First-principles data

| compound | symmetry | system | theory | remark | result |
|---|---|---|---|---|---|
| Si(100)-(2×1):H with one H bonded to each Si of every dimer | - | band of the bend of CH bonded to two C and Ru (the 4th highest in wavenumber of 5 such; 4 modes per cell) at the reacting site after the step Si-H* + Ru(EtCp)(dmpd) → Si-Ru(EtCp)* + Hdmpd (dmpd = 2,4-dimethylpentadienyl), cell covering 1.2 square nanometres | r2SCAN+rVV10 | the product may have lower forms | ω_harm (intensity-weighted mean) 872 cm^-1; harmonic frequency of the deuterated isotopologue (D replacing H) 680 cm^-1 |
| amorphous SiO2 with 4.1 OH per nm² | - | band of the Si-O stretch of OH bonded to Si (the higher in wavenumber of 2 such; one mode per cell) at the reacting site before the step O-H* + O-HfI3* → (O)2HfI2* + HI (earlier: HfI4 binds at O-H and loses I as HI), 1.5 nm² cell | DFT (PBEsol) | such values missed their lab check in r2SCAN+rVV10; one small patch, and a learned potential made the glass | vibrational frequency in the harmonic approximation 1035 cm^-1 |
| wurtzite GaN | P63mc | Cd on Ga's site next to Si on Ga's site, charge 0, C1 symmetry, local vibrational mode: the highest of 10 found about its light atoms, mainly a stretch of N-Si | RPBE at r2SCAN's lattice | the defect has a further local mode, which wasn't calculated | vibrational frequency in the harmonic approximation 855 cm^-1 |
| β-Si3N4(0001) with 6.0 NH2 and 6.0 NH per nm² | - | band of the scissor of NH2 bonded to Si (3 modes per cell) at the reacting site before the step N-H* + Ru(EtCp)(dmpd) → N-Ru(EtCp)* + Hdmpd (dmpd = 2,4-dimethylpentadienyl), 1.5 nm² cell | r2SCAN+rVV10 | such values missed their lab check in r2SCAN+rVV10 | ω_harm (intensity-weighted mean) 1531 cm^-1; harmonic frequency of the deuterated isotopologue (D replacing H) 1148 cm^-1 |
| bare Co(0001) surface | - | band of the bend of CH bonded to two C and two Co (the lower in wavenumber of 2 such; one mode per cell) at the reacting site after the step aniline → NHPh* + H* (aniline dissociates at a bond to H), cell covering 0.8 square nanometres | DFT (PBEsol) | such values missed their lab check in r2SCAN+rVV10; the product may have lower forms | vibrational frequency in the harmonic approximation 831 cm^-1 |
| a-InGaZnO4 terminated by OH at an areal density of 6.9 nm⁻² | - | band of the O-H stretch of OH bonded to Ga (one mode per cell) at the reacting site before the step O-H* + O-ZnEt* → (O)2Zn* + C2H6 (earlier: ZnEt2 binds at O-H and loses Et as C2H6), cell covering 1.2 square nanometres | r2SCAN+rVV10 | such values missed their lab check in r2SCAN+rVV10; one small patch, and a learned potential made the glass | vibrational frequency in the harmonic approximation 3812 cm^-1; anharmonic frequency (Morse estimate) 3626 cm^-1; harmonic frequency of the deuterated isotopologue (D replacing H) 2775 cm^-1 |
| bare Mo(110) surface | - | band of the wag of NH2 bonded to two Mo (one mode per cell) at the reacting site before the step NH2* → NH* + H* (earlier: NH2 is adsorbed alone), cell covering 1.1 square nanometres | DFT (PBEsol) | such values missed their lab check in r2SCAN+rVV10 | vibrational frequency in the harmonic approximation 676 cm^-1 |
| monoclinic ZrO2 | - | O-site N neighboring Zr-site Y (N_{O}–Y_{Zr}), charge +1, at a 3-fold site of O, C1 symmetry, local vibrational mode: the only one, mainly a stretch of O-N | PBEsol at r2SCAN's lattice | its lab check passed, but had no case like this | vibrational frequency in the harmonic approximation 1005 cm^-1 |
| (NH2 + H)/AlN(10-10) at full coverage (one NH2 atop each surface Al, one H atop each surface N) | - | band of the antisymmetric N-H stretch of hydrogen-bonded NH2 bonded to Al (one mode per cell) at the reacting site before the step N-H* + N-Hf(NH2)3* → (N)2Hf(NH2)2* + NH3 (earlier: HfCl4 binds at N-H and loses Cl as HCl, then NH3 replaces the grafted group's Cl with NH2, releasing HCl (three times)), cell covering 0.9 square nanometres | rev-vdW-DF2 | - | vibrational frequency in the harmonic approximation 3417 cm^-1 |
| Ru(0001), with a quarter layer of O in hcp hollows (2×2) | - | gain peak (mostly the umbrella of CH3 bonded to Si) in the infrared difference spectrum (after less before, reacting groups only, field normal to the surface, 20 cm-1 line width) of the step SiMe3(NMe2) → SiMe3* + NMe2*, cell covering 1.0 square nanometres | r2SCAN+rVV10 | such values missed their lab check in r2SCAN+rVV10; the product may have lower forms | vibrational frequency in the harmonic approximation 1265 cm^-1 |
| hydroxyl-terminated monoclinic HfO2(-111) with 2.3 terminal and 2.3 bridged OH per nm² | - | band of the bend of OH bonded to Hf and Mo (mixed with the Hf-O stretch of OH bonded to Hf and Mo; the lower in wavenumber of 2 such; one mode per cell) at the reacting site after the step O-MoF5* + H2O → O-MoF4(OH)* + HF (earlier: MoF6 binds at O-H and loses F as HF), cell covering 1.3 square nanometres | r2SCAN+rVV10 | such values missed their lab check in r2SCAN+rVV10; other bonds also changed, which the equation doesn't show; the product may have lower forms; less sure, as it couples to atoms that were held | vibrational frequency in the harmonic approximation 418 cm^-1 |
| pristine Ge(100) in the p(2×2) asymmetric-dimer structure | - | band of the rock of CH3 bonded to N (the 2nd highest in wavenumber of 4 such; one mode per cell) at the reacting site after the step SiMe3(NMe2) → SiMe3* + NMe2*, cell covering 1.3 square nanometres | DFT (PBEsol) | the product may have lower forms | vibrational frequency in the harmonic approximation 1092 cm^-1 |